First-principles data

| formula | symmetry | method | result |
|---|---|---|---|
| cubic Hg (elemental mercury) | P4_132 | r2SCAN meta-GGA | formation energy from the elements 0.0 eV/atom |
| hexagonal Lu2MgBi3 | P6_3/mcm | r2SCAN meta-GGA | net magnetic moment μ 0.0 μB/atom |
| hexagonal WTc4N3 | P-6m2 | r2SCAN meta-GGA | net magnetic moment μ 0.0 μB/atom |
| AgAuF4 | P4/mcc | HSE06 hybrid DFT | net magnetic moment μ 0.0 μB/atom |
| tetragonal Cu3FeS4 | I-42m | DFT (PBE) | mean atomic volume 18 Å3/atom |
| triclinic MnMoCl6 | P1 | r2SCAN+U+rVV10 | density 3.08 g/cm³; signed distance to the hull of all other phases (positive above) 4 meV atom⁻¹ |
| monoclinic Rb2InH2(BH4) | P2_1/m | DD-RSH-CAM with spin-orbit coupling | theoretical band-gap energy 2.3 eV |
| Cs2BeSiO4 | C2 | r2SCAN+rVV10 | rigidity modulus 17 GPa; E 44 GPa |